Calculated properties

r2SCAN+rVV10 run on α-cristobalite SiO2(101) with 4.9 single silanols per nm², reaction O-H* + VO(OiPr)3 → O-VO(OiPr)2* + iPrOH (first ligand exchange), 1.63 nm² cell (remark: this method missed its lab check on barriers) finished: activation barrier (from the adsorbed state) = 0.75 eV, transition-state energy (relative to the separated reactants) = -0.63 eV, reverse barrier (from the adsorbed products) = 0.12 eV, overall barrier (largest rise from any state to a later one, desorption included) = 0.77 eV
HSE06-D3(BJ)//r2SCAN+rVV10 run on otherwise H-covered Si(110), reaction SiH3* → SiH* + H2(g) (elimination from an adsorbed fragment; the group's H leaves with one of its own H atoms) at two bonded surface atoms (Si-SiH3 and Si-H), 1.25 nm² cell (remark: not checked against measurements; the saddle covers only part of the step) finished: activation barrier = 2.11 eV, overall barrier (largest rise from any state to a later one, desorption included) = 2.15 eV
HSE06-D3(BJ)//r2SCAN+rVV10 with a ωB97M-V cluster correction run on otherwise H-covered Ge(001)-2×1, with its top layer of Si, reaction Cl* + H* → HCl(g) (recombinative desorption; both atoms leave one Si atom) with both atoms from the first of two neighbouring top atoms that aren't dimerised (SiH-Cl and SiH-H), 2.56 nm² cell (remark: r2SCAN+rVV10 missed its lab check on barriers) finished: activation barrier = 2.90 eV, reverse barrier (from the adsorbed products) = 0.52 eV